First-principles data

* Pb6Se5 [No. 12]: PBEsol (remark: without LO-TO splitting) highest optical phonon frequency at Γ 144 cm-1